At the r2SCAN+rVV10 level, BiOI (001)/ThOS (001) shows an interface separation energy of 0.451 J/m^2, a minimum atom–atom distance between film and substrate of 3.68 Å and an interfacial dipole energy of -0.746 eV.
According to DFT (r2SCAN), La₃Au deposited on a-ZrO₂ (remark: a learned potential made the glass) has a Φ_m,vac (separated metal slab) of 2.75 eV.
According to DFT (PBEsol), Cd₂In₃Sn₃O₁₂ (R3) has a ρ of 7.16 g/cm^3, an energy above the lowest-energy combination of other phases of 36 meV per atom and a DOS(E_F) of 0.05 per eV per atom.
According to r2SCAN+rVV10, V (110)/V₂C (110) has a work of interfacial separation per unit area of 5.06 J/m^2, an effective work of adhesion min(W_sep, 2γ_metal) of 5.06 J/m^2, a θ_c of 43.0 ° and a metal–substrate distance of 1.64 Å.
According to HSE06 with spin–orbit coupling, In₀.₅Ga₀.₅As/In₀.₅₆₂₅Al₀.₄₃₇₅P (substrate: In₀.₃₇₅Ga₀.₆₂₅As(001)) has an E_c(In₀.₅₆₂₅Al₀.₄₃₇₅P) - E_c(In₀.₅Ga₀.₅As) of 0.625 eV, an E_v(In₀.₅Ga₀.₅As) - E_v(In₀.₅₆₂₅Al₀.₄₃₇₅P) of 0.642 eV, a calculated band gap of In₀.₅Ga₀.₅As of 0.708 eV and a calculated band gap of In₀.₅₆₂₅Al₀.₄₃₇₅P of 1.97 eV.
According to r2SCAN+rVV10 with HSE06 band edges, the Rh (100)/BaO (100) contact (remark: this method failed a lab check: a barrier's change between two metals on one substrate) has a Φ_Bn of 0.808 eV and a Φ_Bp of 2.42 eV.
According to r2SCAN+rVV10, Pt (100)/SrTiO₃ (100), fit 4 has a minimum atom–atom distance between film and substrate of 2.07 Å and an interfacial dipole energy of 1.13 eV.
According to r2SCAN+rVV10 with HSE06 band edges, a film of Li₂O (111) on cubic GaN (111)A has an E_v(Li₂O) - E_v(GaN) of -1.65 eV and an E_c(Li₂O) - E_c(GaN) of 2.02 eV.
According to r2SCAN+rVV10, PtSn (101̄0)/Sr₂Ta₂O₇ (010) (remark: this method failed a lab check: work of separation) has an interface separation energy of 0.891 J/m^2.
At the r2SCAN+rVV10 level, Ni₂B (101)/hexagonal GaN (101̄0) (remark: this method failed a lab check: work of separation) shows an interface separation energy of 2.51 J/m^2.
At the r2SCAN+rVV10 with HSE06 band edges level, Fddd Sc2Te3(001) on P4mm BaTiO3(110) shows an E_v(Sc₂Te₃) - E_v(BaTiO₃) of 3.01 eV and an E_c(Sc₂Te₃) - E_c(BaTiO₃) of 0.0539 eV.
At the DFT (r2SCAN) level, the YGe–Ge (100) interface shows an interface energy per unit area of 0.641 J/m^2.
At the r2SCAN+rVV10 level, R3c BaB2O4(11-20) on Fd-3m C(110) shows a minimum atom–atom distance between film and substrate of 1.39 Å.
According to a dielectric-dependent hybrid with spin–orbit coupling, PbZr₀.₅Ti₀.₅O₃/KTa₀.₅Sb₀.₅O₃ (substrate: YLuO₃(001)) (remark: this method failed a lab check: barrier for electrons) has an E_c(KTa₀.₅Sb₀.₅O₃) - E_c(PbZr₀.₅Ti₀.₅O₃) of 0.0438 eV.
At the r2SCAN+rVV10 level, YGe (111)/YSi (111) shows an interface separation energy of 2.52 J/m^2, a minimum atom–atom distance between film and substrate of 2.56 Å and a contact potential difference Φ(YGe) − Φ(YSi) of 0.0800 eV.
According to r2SCAN+rVV10, indium tellurate (P321) has a B_0 of 170 GPa.